Simulation summary

According to r²SCAN on r²SCAN+rVV10 geometries, a C atom (in C12H33HfN4; bonded to 2 H, N and C; one of 4 alike) of reacted Hf(NEtMe)4 (turned into C12H33HfN4 (with H from the slab, on O)) on β-Si3N4(0001) surface with 6.0 OH and 6.0 NH groups per nm² (adsorption density 0.67 nm⁻²) (remark: the surface is metastable, as it has a lower form; other products may be lower) has a Bader charge on C in the ground state of 0.36 e, a C Bader charge (core-hole state, incl. hole charge) of -0.74 e, a Bader electron gain ΔN of the adsorbate in response to core ionization (overestimates the transferred charge) of 0.08 and an initial-state C 1s CLS range over like atoms (max − min) of 0.40 eV.